Simulation summary

Formula; System; Theory; Remark; Result
amorphous carbon-doped silicon oxide (SiCOH) with a methyl/Si molar ratio of unity (represented by Si₂₂C₂₂O₃₃H₆₆); one triplet O2 molecule, at the limiting aperture of a single model cell, centered 2.02 Å from the closest atom of the undeformed glass, with a nearest contact of 2.43 Å from diffusant O to network H; r2SCAN on r2SCAN+rVV10 geometries; "not checked against measurements; the glass is a bond-switching model; the search can miss sites where the gas takes an electron or reacts; a lower path may be missing"; "permeation energy barrier ΔE_perm (top of the easiest pathway through the glass, with the free gas as zero) 0.27 eV; diffusion barrier (highest point on the lowest-barrier path through the glass, relative to the lowest-energy site) 0.33 eV"
pristine ruthenium (0001) substrate; S atom (bonded to 3 Ru of the surface) of reacted H2S (split into S (on Ru) and 2 × H (on Ru)), surface concentration Γ = 0.99 nm⁻²; r2SCAN ΔSCF on r2SCAN+rVV10 geometries; other products may be lower; E_B(S 2p3/2) (E_F = 0, calibrated to one experimental line) 161.43 eV
amorphous Al2SiO5; one H2 molecule, at one cell's bottleneck, in a ring of 5 Al, 1 Si and 6 O atoms, centred 1.75 Å from the nearest atom of the undisturbed glass, closest contact H to O 1.90 Å; r2SCAN+rVV10; "not checked against measurements; a learned potential made the glass"; "permeation energy barrier ΔE_perm (top of the easiest pathway through the glass, with the free gas as zero) 1.31 eV; ZPE correction to the permeation barrier 0.15 eV"
gaseous SbCl3(NH3); name: amminetrichloroantimony; ωB97M-V//ωB97X-D3(BJ); -; "Sb 5p character of the added electron's orbital in the dissociated anion 77 %; Cl 3p character of the added electron's orbital in the dissociated anion 21 %; RMS radius of the excess-electron orbital in the fragmented anion 2.0 Å"